DFT results

With PBEsol+D3(BJ), we obtain for a neutral Ga vacancy (site 3 of 5) in Ga5Al3P5As3 [P1] (32-atom cell, from the pure elements) (remark: doubtful: it includes the strain energy of another functional's geometry) a defect formation energy of 2.65 eV.